transition-state theory on rev-vdW-DF2//r2SCAN+rVV10 predicts that the reaction CF3C2H4SH → C3H4F3S* + H* (by S-H scission, opening one of the surface's Si-O bonds) on methylated amorphous SiO2 with 2.8 Si-CH3/nm² and 1.4 OH/nm² (model of SiOCH) (1.45 nm² cell, gas at 10 Pa) (remark: this method missed its lab check on sticking probabilities; one patch of a glass that a learned potential made; the slab may have a lower form; with estimated vibrations) has a log10 of the rate constant from the adsorbed state in s⁻¹ at 250 °C of -1.5. transition-state theory on ωB97M-V//r2SCAN+rVV10 gives the reaction [C5H7O2]* + AlMe2(OiPr) → Me* + [C5H7O2]AlMe(OiPr)* (AlMe2(OiPr) = isopropoxodimethylaluminium) at a full inhibitor layer of acetylacetone (enol) (bound by Hacac + OH* → C5H7O2* + H2O; 3.6 per nm²), less one molecule per cell, on amorphous Al2O3 surface bearing 7.2 OH groups per nm² (1.11 nm² cell, gas at 10 Pa) (remark: not checked against measurements; a higher saddle may lie on the way; one patch of a glass that a learned potential made; the slab has a lower form; with estimated vibrations) a log10 of the rate constant from the adsorbed state in s⁻¹ at 250 °C of -0.1. transition-state theory on rev-vdW-DF2//r2SCAN+rVV10 predicts that the reaction O-H* + HfCp2Me2 → O-Hf(C5H5)Me2* + CpH (HfCp2Me2 = bis(cyclopentadienyl)dimethylhafnium) at a full inhibitor layer of (dimethylamino)trimethylsilane (bound by SiMe3(NMe2) + H* → SiC3H9* + C2H7N; 2.5 per nm²) on amorphous HfO2 surface bearing 6.7 OH groups per nm² (1.19 nm² cell, gas at 10 Pa) (remark: not checked against measurements; from a constrained structure, not a true saddle; one patch of a glass that a learned potential made; with estimated vibrations) has a log10 of the rate constant from the adsorbed state in s⁻¹ at 250 °C of -11.9. transition-state theory on rev-vdW-DF2//r2SCAN+rVV10 gives the reaction [C2H3O2]* + Ru(dmpd)2 → dmpd* + [C2H3O2]Ru(dmpd) (Ru(dmpd)2 = bis(2,4-dimethylpentadienyl)ruthenium) at a full inhibitor layer of acetic acid (bound by AcOH + NH2* → C2H3O2* + NH3; 4.3 per nm²), less one molecule per cell, on amorphous Si3N4 with 4.3 NH2 and 4.3 NH per nm² (1.16 nm² cell, gas at 10 Pa) (remark: not checked against measurements; from a constrained structure, not a true saddle; its edge-sharing tetrahedra may be unusually reactive; one patch of a glass that a learned potential made; the slab has a lower form; with estimated vibrations) a log10 of the rate constant from the adsorbed state in s⁻¹ at 250 °C of -30.0. transition-state theory on optB88-vdW//r2SCAN+rVV10 predicts that the reaction Ru(dmbd)(CO)3 → Ru(dmbd)(CO)2* + CO* (Ru(dmbd)(CO)3 = tricarbonyl(2,3-dimethylbutadiene)ruthenium) at a full inhibitor layer of butanethiol (bound by BuSH → C4H9S* + ½ H2; 5.6 per nm²), less one molecule per cell, on bare TiN(100) (1.78 nm² cell, gas at 10 Pa) (remark: not checked against measurements; a spectator ligand has slipped on or left its metal; from a constrained structure, not a true saddle; its electronic state is in doubt; other bonds change too; the inhibitors move aside, over an unknown barrier; the reference layer relaxed to a lower form; with estimated vibrations) has a log10 of the rate constant from the adsorbed state in s⁻¹ at 250 °C of -13.9. transition-state theory on optB88-vdW//r2SCAN+rVV10 predicts that the reaction [C6H17N2Si]* + RuCp2 → C5H5* + [C6H17N2Si]Ru(C5H5)* (RuCp2 = bis(cyclopentadienyl)ruthenium) at a full inhibitor layer of bis(dimethylamino)dimethylsilane (bound by SiMe2(NMe2)2 → SiC6H17N2* + ½ H2; 1.9 per nm²) on clean Ru(0001) (1.57 nm² cell, gas at 10 Pa) (remark: not checked against measurements; an unconfirmed saddle; with estimated vibrations) has a log10 of the rate constant from the adsorbed state in s⁻¹ at 250 °C of -9.7. transition-state theory on rev-vdW-DF2//r2SCAN+rVV10 predicts that the reaction Hf(MeCp)2Me(OMe) → Hf(MeCp)2(OMe)* + Me* (Hf(MeCp)2Me(OMe) = methoxo(methyl)bis(methylcyclopentadienyl)hafnium) at a full inhibitor layer of trimethoxy(propyl)silane (bound by Si(nPr)(OMe)3 → SiC5H13O2* + CH2O* + ½ H2; 2.0 per nm²) on clean W(110) (1.48 nm² cell, gas at 10 Pa) (remark: not checked against measurements; an unconfirmed saddle; the inhibitors move aside, over an unknown barrier; with estimated vibrations) has a log10 of the rate constant from the adsorbed state in s⁻¹ at 250 °C of -8.6. transition-state theory on HSE06-D3(BJ)//r2SCAN+rVV10 gives the reaction O-H* + Mo(NtBu)2(NMe2)2 → O-Mo(NtBu)(NHtBu)(NMe2)2* (Mo(NtBu)2(NMe2)2 = bis(tert-butylimido)bis(dimethylamido)molybdenum) on hydroxylated m-ZrO2(-111) with 4.5 bridging OH/nm² (1.33 nm² cell, gas at 10 Pa) (remark: r2SCAN+rVV10 missed its lab check on sticking probabilities; includes a rearrangement of the surface) a log10 of the rate constant from the adsorbed state in s⁻¹ at 250 °C of 8.7. transition-state theory on rev-vdW-DF2//r2SCAN+rVV10 gives the reaction MoCl5 → MoCl4* + Cl* at a full inhibitor layer of ethanol (bound by EtOH → C2H5O* + ½ H2; 4.7 per nm²) on clean Cu(111) (1.48 nm² cell, gas at 10 Pa) (remark: not checked against measurements; an unconfirmed saddle; the inhibitors move aside, over an unknown barrier; with estimated vibrations) a log10 of the rate constant from the adsorbed state in s⁻¹ at 400 °C of 9.8. transition-state theory on rev-vdW-DF2//r2SCAN+rVV10 predicts that the reaction C5H13O2Si* + H2 → C5H14O2Si + H* at a full inhibitor layer of trimethoxy(propyl)silane (bound by Si(nPr)(OMe)3 + H* → SiC5H13O2* + CH4O; 2.0 per nm²) on amorphous TiO2 with 4.1 OH per nm² (1.46 nm² cell, gas at 10 Pa) (remark: r2SCAN+rVV10 missed its lab check on layers' densities and losses; one patch of a glass that a learned potential made) has a log10 of the rate constant from the adsorbed state in s⁻¹ at 250 °C of -9.1.